First-principles data

Compound, Space group, System, Theory, Remark, Result
surface reaction SiH3SiH2SiH2* → SiH3SiH2* + SiH2* on tetragonal MoSi2(110) (Mo/Si termination), -, -, r2SCAN+rVV10//rev-vdW-DF2, not checked against measurements; a bond is so stretched that an adsorbate may be little more than its pieces; an adsorbate has partly split, energy of reaction with all species adsorbed separately -0.27 eV
zinc blende AlN with Ga on 4.17% of the cation sites and Y on 4.17% of the cation sites, -, "stress-free, one quasi-random Al44Ga2Y2N48 cell", r2SCAN+rVV10, -, V per cation 21.40 Å3
gas-phase dissociative ionization e⁻ + MoCl(NMe2) → MoCl + NMe2⁺ (rearranged) + 2 e⁻, -, -, ωB97M-V//ωB97X-D3(BJ), not checked against measurements, 0 K thermochemical limit for the reaction 8.68 eV
antimonselite (Sb2Se3), -, "I incorporated on the Se sublattice, Wyckoff position 4c, coordinated by 3 Sb at an average distance of 2.76 Å", r2SCAN+rVV10, -, "Q_Bader(I), q = +1 -0.37 e; Q_Bader(I), q = -1 -0.41 e"
WC, P-6m2, interstitial Sn, RPBE on r2SCAN geometries, not checked against measurements; it pushes an atom of C off its site, solution energy of Sn relative to bulk Sn 13.49 eV
SiO2, "P42/mnm, No. 136", "rutile-type structure, uniaxial tension along [001], other stresses relaxed", r2SCAN, past the first instability in r2SCAN, E_strain at tensile strain ε = 17.5% 310.6 meV per atom; E_strain at tensile strain ε = 20% 381.4 meV per atom; E_strain at tensile strain ε = 22.5% 453.9 meV per atom; E_strain at tensile strain ε = 25% 527.0 meV per atom; E_strain at tensile strain ε = 27.5% 599.8 meV per atom; E_strain at tensile strain ε = 30% 671.5 meV per atom
a-InGaZnO (In:Ga:Zn = 3:1:1), -, "O atom (neighbours In at 2.15 Å (which has 6 O), In at 2.15 Å (5 O), In at 2.21 Å (6 O), In at 2.38 Å (4 O); 3.65 Å from the defect) at an O vacancy holding one H (charge 0; as H on metal; the missing O was bonded to 2 In and 2 Zn; nearest metals Zn at 1.9 Å, In at 2.3 Å, In at 2.3 Å, Zn at 2.5 Å and Zn at 3.1 Å)", r2SCAN, a learned potential made the glass; it may ionize in a larger cell; this form is never the stable one in HSE06, s-projected atomic spin population (PAW sphere) 0.005 electrons; p component of the local spin magnetization in the PAW sphere 0.025 electrons
"diamond(001)-2x1, H-covered except at the site", -, "reaction PH2* → PH* + H* (decomposition of an adsorbed fragment; the group's H moves to a surface C atom that is bonded to its site) at the two atoms of one dimer (C-PH2 and bare C), 1.01 nm² supercell", r2SCAN+rVV10, -, H-C bond length of the newly formed bond in the product 1.09 Å
a regular O atom (as a self-trapping site) near the interface of amorphous HfO2 on amorphous InGaZn4O7, -, "3.7 Å into the amorphous HfO2 from interface 1, at a site bonded to 2 Hf, Fermi level at the VBM of amorphous InGaZn4O7", HSE06, one site in one model; not checked against measurements, ΔE_f for charge +2 relative to the neutral site as built -2.28 eV; ΔE_f for charge +1 relative to the neutral site as built -1.10 eV; ΔE_f for charge 0 relative to the neutral site as built 0.00 eV
Si-N bond-breaking reaction in wet etching of silicon nitride (modeled as a Si(NH2)F2-N(SiH3)2 cluster) by aqueous OH⁻ with N(CH3)4⁺, -, "with 3 extra water molecules treated explicitly, 1 mol L⁻¹ preassembled etchant, via an associative pathway", LC-ωPBE-D3(BJ)/SMD//B3LYP-D4, this method missed its lab check; the change with temperature is unreliable; ωB97M-V's Si-N barriers are far below those from measured etch rates, log10 of the per-bond transition state theory rate in s⁻¹ at 80 °C with 1 M preformed etchant complex 3.2
a-La2Si2O7, -, "reaction Si-O + HCl → Si-Cl + H-O of one molecule with one Si-O bond, lowest value found among bonds of this type", r2SCAN+rVV10, this method missed its lab check on reaction energies; a learned potential made the glass; the search is unsure in glasses with a metal; includes a lasting rearrangement of the glass, product-state energy with the free molecule plus empty glass as the zero of energy (negative = more stable) -0.06 eV
polar orthorhombic (Pca21) HfO2 with Lu on 6.25% of the cation sites and compensating vacancies on 1.56% of the O sites, -, "uniform cation-plane-crossing switching path through Pbcm (oxygen crosses), (111) film, ε_biax = -2%, one quasirandom Hf30Lu2O63 cell", r2SCAN, the same calculation in r2SCAN+rVV10 missed its lab check; real films switch at far lower fields, "E_c,int from the path's maximum slope, forward direction 19.7 MV/cm; intrinsic coercive field from the maximum slope of the switching path, backward 19.6 MV/cm"
missing oxygen atom in amorphous In-Ta oxide with an In-to-Ta atomic ratio of 5:1, -, "Fermi energy at E_C, chemical potential set by ½O2", HSE06, "a learned potential made the glass; not checked against measurements; single trapped electrons weren't searched, and may be lower in hybrids", site-to-site variation (standard deviation) of ΔH_f for the defect with charge +2 0.82 eV
"O vacancy near the SiO2/strained-Si0.5Ge0.5(001) interface, strain set by Si", -, "5.7 Å into the amorphous SiO2 from interface 1, total charge 0, reaction: Si-Si + H2 → Si-H + H-Si", HSE06, one path at one site in one model; the reactants have a lower arrangement; not checked against measurements, "initial-state energy on the reaction path, measured from the bare neutral site and isolated H2 0.63 eV"
solid Mg(C6H8B)2 (C6H8B has SMILES CB1C=C[CH-]C=C1), -, "molecular solid, P21/c, 2 f.u. per primitive cell", rev-vdW-DF2, this method missed its lab check on differences between like compounds, change in zero-point vibrational energy (ZPVE) upon sublimation -4.4 kJ/mol
H-terminated Si(001)-(2×1) except at the reaction site, -, "reaction GeH3CH3(g) → GeH2CH3* + H* (dissociative adsorption) at neighbouring atoms of two dimers in one row (bare Si and bare Si), 2.36 nm² supercell", RPBE//r2SCAN+rVV10, r2SCAN+rVV10 missed its lab check on barriers, forward reaction barrier from the adsorbed state 0.03 eV; apparent activation energy (TS relative to the separated reactants) 0.02 eV; energy barrier of the reverse step 2.12 eV